HfZrO$_4$ (HZO) (space group I4$_1$/a, no. 88), (110) surface plane, 5.4 Å film
functional: TPSS
remark: doubtful: it includes the strain energy of another functional's geometry
surface energy σ: 1.65 J m⁻²

zinc blende cadmium selenide(110) surface (space group F$\bar{4}$3m, no. 216), 13.1 Å film
functional: bond-order (force field)
surface energy σ: 0.75 J m⁻²